First-principles data

amorphous indium gallium zinc oxide with an atomic ratio of In:Ga:Zn = 2:2:1, O atom (bonded to 1 Ga and 2 Zn at 1.85 to 2.01 Å), defect-free, quenched sample 2 / r2SCAN (remark: such values missed their lab check; a learned potential made the glass; the sign means little, as η is near 1) / quadrupole coupling C_Q of ¹⁷O: -4.53 MHz / field-gradient asymmetry η: 0.91
amorphous indium gallium zinc oxide with an atomic ratio of In:Ga:Zn = 2:1:1, O atom (bonded to 2 In and 1 Ga at 1.84 to 2.15 Å), defect-free, quenched sample 6 / r2SCAN (remark: such values missed their lab check; a learned potential made the glass) / quadrupole coupling C_Q of ¹⁷O: 4.00 MHz / field-gradient asymmetry η: 0.50
a-InGaZnO$_4$, O atom (bonded to 1 In, 1 Ga and 2 Zn; 3.91 Å from the defect) at interstitial H (charge -1; as a hydroxyl; nearest metals Ga at 2.4 Å, Ga at 2.5 Å, Zn at 2.8 Å, Ga at 2.9 Å and Ga at 3.1 Å) / HSE06 on r2SCAN geometries (remark: such values missed their lab check; a learned potential made the glass; metals trap two of the electrons, and in HSE06 such forms are almost never as stable as charge +1) / quadrupole coupling C_Q of ¹⁷O: 3.87 MHz
In-Ga-O in the amorphous phase (In:Ga at. ratio 3:1), O atom (bonded to 3 In and 1 Ga at 1.95 to 2.30 Å), defect-free, quenched sample 4 / r2SCAN (remark: such values missed their lab check; a learned potential made the glass) / quadrupole coupling C_Q of ¹⁷O: -2.19 MHz / field-gradient asymmetry η: 0.86
amorphous In-Zn oxide (In:Zn = 1:3), O atom (bonded to 1 In and 3 Zn; 2.51 Å from the defect) at an O vacancy holding two H (charge 0; as two H on metals; the missing O was bonded to 3 In and 1 Zn; nearest metals In at 2.1 Å, Zn at 2.1 Å, In at 2.2 Å, In at 2.6 Å and Zn at 2.9 Å) / HSE06 on r2SCAN geometries (remark: such values missed their lab check; a learned potential made the glass) / quadrupole coupling C_Q of ¹⁷O: 4.01 MHz
amorphous indium gallium zinc oxide with an atomic ratio of In:Ga:Zn = 1:3:6, O atom (bonded to 2 Ga and 1 Zn at 1.84 to 2.02 Å), defect-free, quenched sample 3 / r2SCAN with semicore states (remark: such values missed their lab check; a learned potential made the glass) / quadrupole coupling C_Q of ¹⁷O: 5.43 MHz
amorphous indium gallium zinc oxide with an atomic ratio of In:Ga:Zn = 1:3:2, O atom (of a hydroxyl; neighbours Ga at 1.83 Å (which has 4 O), Zn at 2.19 Å (3 O); H at 0.979 Å; 0.98 Å from the defect) at interstitial H (charge -1; as a hydroxyl; nearest metals Ga at 2.3 Å, Zn at 2.5 Å, Ga at 2.8 Å, Zn at 2.8 Å and Ga at 2.9 Å) / HSE06 on r2SCAN geometries (remark: such values missed their lab check; a learned potential made the glass; metals trap two of the electrons, and in HSE06 such forms are almost never as stable as charge +1) / quadrupole coupling C_Q of ¹⁷O: -6.00 MHz / field-gradient asymmetry η: 0.79
In-Ga-O in the amorphous phase (In:Ga at. ratio 1:1), O atom (bonded to 1 In and 2 Ga at 1.87 to 2.29 Å), defect-free, quenched sample 3 / LAK on r2SCAN geometries (remark: such values missed their lab check; a learned potential made the glass) / quadrupole coupling C_Q of ¹⁷O: 5.05 MHz
amorphous Ga-Zn oxide (Ga:Zn = 5:1), O atom (bonded to 3 Ga; 2.91 Å from the defect) at an O vacancy holding one H (charge -1; as H on metal; the missing O was bonded to 3 Ga; nearest metals Ga at 1.5 Å, Ga at 1.7 Å, Ga at 1.9 Å, Ga at 3.3 Å and Ga at 3.5 Å) / LAK on r2SCAN geometries (remark: such values missed their lab check; a learned potential made the glass; metals trap two of the electrons, and in HSE06 such forms are almost never as stable as charge +1) / quadrupole coupling C_Q of ¹⁷O: 4.75 MHz
amorphous indium gallium zinc oxide with an atomic ratio of In:Ga:Zn = 4:1:1, O atom (bonded to 1 In, 2 Ga and 1 Zn at 1.91 to 2.14 Å), defect-free, quenched sample 4 / HSE06 on r2SCAN geometries (remark: such values missed their lab check; a learned potential made the glass) / quadrupole coupling C_Q of ¹⁷O: 1.70 MHz
amorphous indium gallium zinc oxide with an atomic ratio of In:Ga:Zn = 4:2:3, O atom (neighbours Zn at 2.02 Å (which has 4 O), Zn at 2.04 Å (5 O), In at 2.09 Å (5 O), In at 2.25 Å (6 O); 3.93 Å from the defect) at interstitial H (charge -1; as H on metal; nearest metals In at 1.8 Å, Ga at 2.3 Å, Ga at 2.7 Å, Zn at 2.8 Å and Zn at 3.0 Å) / r2SCAN (remark: such values missed their lab check; a learned potential made the glass; usually not the lowest form at this charge) / quadrupole coupling C_Q of ¹⁷O: -3.40 MHz / field-gradient asymmetry η: 0.42
amorphous In-Ga-Zn oxide (In:Ga:Zn = 2:3:1), O atom (bonded to 1 In, 1 Ga and 1 Zn at 1.89 to 2.08 Å), defect-free, quenched sample 1 / HSE06 on r2SCAN geometries (remark: such values missed their lab check; a learned potential made the glass) / quadrupole coupling C_Q of ¹⁷O: 5.46 MHz
In-Ga-O in the amorphous phase (In:Ga at. ratio 2:1), O atom (bonded to 2 In and 1 Ga; 3.05 Å from the defect) at an O vacancy holding one H (charge -1; as H on metal; the missing O was bonded to 2 In and 1 Ga; nearest metals In at 1.8 Å, In at 2.2 Å, Ga at 2.9 Å, Ga at 3.2 Å and Ga at 3.2 Å) / LAK on r2SCAN geometries (remark: such values missed their lab check; a learned potential made the glass; it may ionize in a larger cell; metals trap two of the electrons, and in HSE06 such forms are almost never as stable as charge +1) / quadrupole coupling C_Q of ¹⁷O: 3.94 MHz
amorphous indium gallium zinc oxide with an atomic ratio of In:Ga:Zn = 1:2:1, O atom (bonded to 2 In and 1 Ga; 3.93 Å from the defect) at interstitial H (charge -1; as a hydroxyl; nearest metals Zn at 2.3 Å, Zn at 2.4 Å, Ga at 2.5 Å, In at 2.7 Å and In at 3.0 Å) / HSE06 on r2SCAN geometries (remark: such values missed their lab check; a learned potential made the glass; metals trap two of the electrons, and in HSE06 such forms are almost never as stable as charge +1; the sign means little, as η is near 1) / quadrupole coupling C_Q of ¹⁷O: 4.57 MHz
amorphous In-Ga-Zn oxide (In:Ga:Zn = 5:1:3), O atom (bonded to 3 In and 1 Zn at 1.96 to 2.28 Å), defect-free, quenched sample 2 / r2SCAN (remark: such values missed their lab check; a learned potential made the glass) / quadrupole coupling C_Q of ¹⁷O: -1.43 MHz / field-gradient asymmetry η: 0.28
amorphous indium gallium zinc oxide with an atomic ratio of In:Ga:Zn = 2:1:3, O atom (bonded to 2 In and 2 Zn; 3.01 Å from the defect) at interstitial H (charge -1; as a hydroxyl; nearest metals In at 2.5 Å, Zn at 2.7 Å, In at 2.8 Å, In at 2.8 Å and In at 3.1 Å) / r2SCAN (remark: such values missed their lab check; a learned potential made the glass; it may ionize in a larger cell; metals trap two of the electrons, and in HSE06 such forms are almost never as stable as charge +1; includes a lasting rearrangement of the glass) / quadrupole coupling C_Q of ¹⁷O: 3.55 MHz / field-gradient asymmetry η: 0.33